At the r2SCAN with HSE06 band edges level, a niobium substitutional on zirconium in Cu$_4$Zr$_7$S$_{16}$ in R3m (Wyckoff site 9b, x = 0.16, y = 0.84, z = 0.39, growth conditions minimizing the defect formation energy) shows a ΔE$_f$(q = +1) with the Fermi energy at the VBM of -0.12 eV, a ΔE$_f$(q = 0) with the Fermi energy at the VBM of 0.83 eV and a ΔE$_f$(q = -1) with the Fermi energy at the VBM of 2.04 eV.
At the HSE06 level, Ru$_{i}$ migration in hexagonal BN in P6$_3$/mmc (charge state +2) shows a migration barrier in the (0 0 1) plane of 2.79 eV.
According to r2SCAN+rVV10, C6H14Ge3N2O6 in P21212 has an exfoliation energy of 12.0 meV Å⁻², an exfoliation energy of 8 meV per atom, a depth of the monolayer valence band maximum below the vacuum level of 4.76 eV and a monolayer electron affinity of 0.43 eV.
At the DD-RSH-CAM level, a selenium vacancy in BaYCuSe$_3$ in Cmcm (8f (0, 0.36, 0.56)) (remark: further charges may be stable) shows a trap level E$_t$ − E$_v$ (2+/+) of 1.30 eV, a trap depth E$_c$ − E$_t$ (2+/+) of 0.87 eV, a trap level E$_t$ − E$_v$ (+/0) of 1.73 eV and a donor ionization energy (+/0) of 0.44 eV.
According to r2SCAN, La$_6$FeCoIn$_2$ (101) in I4mm (terminated by Co over La$_3$In and Fe) has a work function Φ of 3.43 eV.
At the r2SCAN level, a random alloy of Ni2.25Fe0.75Ge in Pm-3m shows a ΔE$_{mix}$ of 41.6 meV per atom, an enthalpic interaction parameter of 0.296 eV per shared site, a net magnetic spin moment μ$_{spin}$ of 0.49 μ_B/atom, a theoretical density of 9.00 g/cc and a volume in excess of the Vegard's law prediction of 0.4 %.
According to r2SCAN, the (10-1) surface of Ba2InSn in P21/m (ending in 2 Ba over InSn, from the bulk band edges) has an ionization energy of 2.27 eV.
At the r2SCAN+rVV10 level, a neutral selenium vacancy in Na$_2$Se$_2$ in P6$_3$/mmc (Se-rich chemical potentials) shows a ΔE$_f$ of 0.85 eV.